Computed values

Q: What does r2SCAN+rVV10 with HSE06 band edges give for H at an interstitial site in 3R-indium(II) selenide?
A: The zero phonon line (electron capture at charge 0) is 0.83 eV, the relaxation energy (electron capture at charge 0) is 0.13 eV, the emission peak if radiative (electron capture at charge 0) is 0.70 eV and the emission width at 300 K (electron capture at charge 0) is 0.19 eV.

Task: estimate the r2SCAN with HSE06 band edges result for As vacancy in Ca3Cu2Zn2As4 [P-3m1] (site 2d at 1/3 2/3 0.39) (remark: further charges may be stable).
Answer: zero phonon line (hole capture at charge -1) 0.40 eV, relaxation energy (hole capture at charge -1) 0.47 eV, mean phonon energy (hole capture at charge -1) 15 meV, lower bound on the Huang Rhys factor (hole capture at charge -1) 30.8 and classical barrier to nonradiative capture (hole capture at charge -1) 0.00 eV

Task: estimate the hybrid DFT (HSE06) result for Ta at an interstitial site in h-boron nitride [P6_3/mmc, hexagonal].
Answer: zero phonon line (hole capture at charge 0) 2.98 eV, relaxation energy (hole capture at charge 0) 0.49 eV, mean phonon energy (hole capture at charge 0) 111 meV, lower bound on the Huang Rhys factor (hole capture at charge 0) 4.4, classical barrier to nonradiative capture (hole capture at charge 0) 3.14 eV and emission peak if radiative (hole capture at charge 0) 2.49 eV

Q: What does r2SCAN with HSE06 band edges give for a Si-site vacancy in BaSi(PO4)2 [C2/m, monoclinic] (remark: further charges may be stable)?
A: The zero phonon line (electron capture at charge -3) is 2.95 eV, the relaxation energy (electron capture at charge -3) is 1.40 eV, the mean phonon energy (electron capture at charge -3) is 111 meV, the lower bound on the Huang Rhys factor (electron capture at charge -3) is 12.6, the classical barrier to nonradiative capture (electron capture at charge -3) is 0.43 eV and the emission peak if radiative (electron capture at charge -3) is 1.55 eV.